* InB3AsBi3 [Amm2, no. 38]: HISS calculated energy gap 0.23 eV
* Bi4Se3O4 [Amm2], -3.6% biaxial strain in the (010) plane: PBEsol calculated energy gap 0.00 eV
* Ru6WNbSi4 [I4/mmm, no. 139], +0.5% strain applied along the [001] axis: WC calculated energy gap 0.00 eV
* H4NF-III: LDA (remark: doubtful: the pseudopotential, basis or grid may have caused an error) calculated energy gap 8.57 eV
* CdAg2SiSe4 [I-42m, no. 121], +0.5% strain applied along the [001] axis: r2SCAN calculated energy gap 0.78 eV
* K2HSeI [P21/m, no. 11]: DD-RSH-CAM calculated energy gap 5.75 eV
* BiInO3 (bismuth indate) [Pmc21, no. 26], cell parameters taken from BiGaO3: HSE06 calculated energy gap 3.41 eV
* Mg4SSe2Te [P-4m2]: r2SCAN0 calculated energy gap 3.78 eV
* PbZnSe2 [Pmn21]: PBEsol calculated energy gap 0.74 eV
* AlLiCs2Cl6 [Fm-3m, no. 225], +1.5% (111) biaxial strain: DD-r2SCANH calculated energy gap 7.29 eV
* AgPdC2 [P63/mmc, no. 194]: HSE06 calculated energy gap 0.00 eV
* AlZnBSe4 [I-4, no. 82], cell parameters taken from ZnAlBS4: B1WC calculated energy gap 3.38 eV